Calculated properties

[BEEF-vdW on rev-vdW-DF2 geometries] Mo(110) (clean surface), ordered monolayer of the carboxylic acid C11H5F17O2 (R-COOH → RCOO* + ½ H2, R = 1H,1H,2H,2H-perfluorodecyl) (remark: this kind of calculation missed its lab check; at one density or more, a carboxylate has bent over, and binds through its carbon too): optimal packing density among 2.38, 2.86 and 3.58 (lowest energy per molecule) = 2.38 molecules/nm²
[rev-vdW-DF2] bare m-HfO₂(001) surface, ordered monolayer of the thiol C10H5F17S (R-SH → RS* + H*, R = 1H,1H,2H,2H-perfluorodecyl, H* on a surface anion) (remark: this kind of calculation missed its lab check): optimal packing density among 1.9, 2.53 and 3.79 (lowest energy per molecule) = 1.90 molecules/nm²
[optB88-vdW on rev-vdW-DF2 geometries] clean alpha-Al₂O₃ (0001), ordered monolayer of the thiol C11H24S (R-SH → RS* + H*, R = undecyl, H* on a surface anion) (remark: this kind of calculation missed its lab check): optimal packing density among 2.56, 3.41 and 5.11 (lowest energy per molecule) = 2.56 molecules/nm²
[rev-vdW-DF2] bare Cu(100), ordered monolayer of the phosphonic acid C10H6F17O3P (R-PO(OH)2 → RPO3* + H2, R = 1H,1H,2H,2H-perfluorodecyl) (remark: this kind of calculation missed its lab check): optimal packing density among 2.25, 2.63 and 3.16 (lowest energy per molecule) = 2.63 molecules/nm²